compound, symmetry, functional, remark, result
MgHf₂Ir₃, P4/mmm, MACE-MPA-0 (machine-learned potential), doubtful: it relaxed to a cell whose proportions differ from the given one's by over 8%, arithmetic mean of the Voigt and Reuss shear moduli 36.27 GPa; E_Hill 101.7 GPa; elastic tensor component C11 190.5 GPa; elastic tensor component C12 184.2 GPa; elastic tensor component C13 135.4 GPa; elastic tensor component C33 253.6 GPa
Sc₄Pd₂AgIn, R-3m, SevenNet-l3i5 (machine-learned potential), -, arithmetic mean of the Voigt and Reuss shear moduli 17.44 GPa; E_Hill 48.97 GPa; elastic tensor component C11 118.5 GPa; elastic tensor component C12 81.24 GPa; elastic tensor component C13 66.05 GPa; elastic tensor component C33 106.3 GPa
FeCo₄Ni₇, P-1, MEAM (force field), -, arithmetic mean of the Voigt and Reuss shear moduli 85.60 GPa; E_Hill 224.0 GPa; Poisson's ratio νH in the Hill approximation 0.308; polycrystalline P-wave velocity 5.942 km/s; polycrystalline shear wave velocity 3.127 km/s; Debye temperature from elastic constants 466.6 K
InGaSe₂, C2/m, MACE-MPA-0+D3(BJ) (machine-learned potential), -, arithmetic mean of the Voigt and Reuss shear moduli 16.93 GPa; E_Hill 43.47 GPa; Poisson's ratio νH in the Hill approximation 0.283